First-principles data

Ti5InBi2 (I4/mcm), (100) surface, 10.6 Å film; r2SCAN; near-Fermi-level density of states (DOS, window half-width ≈ 0.2 eV) 1.043 states/eV per atom
monoclinic ordered W0.75Mo0.25STe (Cm), sheet, 1 layer; HSE06; calculated band-gap energy 1.77 eV
orthorhombic CuZn2Al (Pmmn); r²SCAN+rVV10 (remark: doubtful: it relaxed to a cell whose proportions differ from the given one's by over 8%); average volume per atom 13.4 Å^3/atom
tetragonal LaIrSiP (P4/nmm), neutral vacancy on the P sublattice, 32-atom cell; r2SCAN; mean radial shift ⟨Δr⟩ of the defect's first neighbours (negative if inward) -0.104 Å; maximum host-atom displacement Δr_max 0.143 Å
tetragonal Ca2HfPt7P3 (I-4m2); r2SCAN; a 4.049 Å; unit cell dimension c 27.26 Å
monoclinic In7As5Sb2 (Cm), S dopant on an As site (site 1 of 5), 1 in 15; HSE06 (remark: doubtful); energy of substitution 0.11 eV
Mg2Sc2MnS6 (C2/m); PBEsol; incompressibility 66 GPa
tetragonal V8Ru (I4/mmm), (110) slab, 12.6 Å film; MACE-MPA-0 (machine-learned potential); surface energy per unit area 2.64 J m⁻²
SrMg2F6 (P-31m), (11-20) surface, 10.5 Å film; r2SCAN; calculated band-gap energy 6.98 eV
trigonal Hf3Co2Ga4 (P3); r2SCAN; a 6.553 Å; unit cell dimension c 3.786 Å
orthorhombic Zr2TiIr2In3 (Amm2), (010) slab, 12.9 Å film; r2SCAN; mean NN distance 2.714 Å; z_max − z_min of the slab's atomic positions 11.56 Å; smallest interatomic separation 2.558 Å
orthorhombic ScTa2Ru (Immm), (010) slab, 6.7 Å film; PBEsol; surface energy per unit area 2.36 J m⁻²
orthorhombic Sc4Ga3Ge (Pmm2), neutral vacancy on the Sc sublattice (next to 6 Ga and 1 Ge), 32-atom cell; r²SCAN+rVV10; near-Fermi-level density of states (DOS, window half-width ≈ 0.4 eV) 0.665 states/eV per atom
Ba6Au3SbAs2 (Immm); PET-OMat-S (machine-learned potential); Hill-averaged shear modulus GH 16.80 GPa; Hill Young's modulus EH 43.05 GPa; largest normal-mode wavenumber at the simulation cell's Brillouin-zone center 104.8 1/cm; mixing energy relative to Ba2AuSb and Ba2AuAs in the Fm-3m structure 0.685 meV/atom; Poisson's ratio (Voigt–Reuss–Hill average) 0.282; longitudinal acoustic velocity (polycrystalline average) 2.831 km/s
orthorhombic Ag11CuSn3Sb (Pmm2), neutral vacancy on the Ag sublattice (site 2 of 6), 32-atom cell; HSE06; near-Fermi-level density of states (DOS, window half-width ≈ 0.4 eV) 0.237 states/eV per atom
triclinic KSO4 (P-1), neutral vacancy on the O sublattice (site 3 of 4), 24-atom cell, from the pure elements; SevenNet-0 (machine-learned potential) (remark: doubtful: it relaxed to a cell whose proportions differ from the given one's by over 8%); defect formation enthalpy ΔHf 2.24 eV